Compound	Space group	System	Functional	Largest local spin magnetic moment μ_spin [Bohr magnetons]
Rb4NiO3	P-1	-	r2SCAN meta-GGA	1.440
HfVO4	Pmmn	at 8 GPa	DFT (PBE)	1.275